Calculated properties

PBEsol gives triclinic Ta₄O₅S₅ (space group P1̄, No. 2) a calculated band gap of 0.00 eV.

r²SCAN gives monoclinic YAl₃B₂N₆ (space group Cm, No. 8) a calculated band gap of 1.25 eV.

PBEsol predicts that tetragonal CoNi₃ (space group P4/mmm, No. 123) has a net magnetic moment of 0.88 μB/atom. In the lab, Co0.25Ni0.75 (alloy, fcc, Fm-3m) shows a saturation moment per atom of 0.876 μB (298 K).

PBEsol gives Fe3NiB2 (space group Fmm2) a volume of 8.7 Å³/atom.

PBEsol gives monoclinic InAlGa₂As₂Bi₂ (space group Pm, No. 6) a shortest distance from Al to its first shell of neighbours of 2.474 Å and a longest distance from Al to its first shell of neighbours of 2.726 Å.

WC predicts that tetragonal InLiO (space group P4/mmm, No. 123) has a volume of 13.4 Å³/atom.

SevenNet-l3i5 (machine-learned potential) predicts that monoclinic GeSiAs₂O (space group Cc, No. 9) has a shear modulus (Hill average) of 13.24 GPa, a Young's modulus (Hill average) of 29.49 GPa, a Poisson's ratio (Hill average) of 0.114, a longitudinal speed of sound in a polycrystal of 2.685 km/s, a transverse speed of sound in a polycrystal of 1.772 km/s and an elastic Debye temperature of 209.3 K.

WC predicts that GaAlSb2 (space group P3m1) has a mean electron effective mass of 0.04 m_e.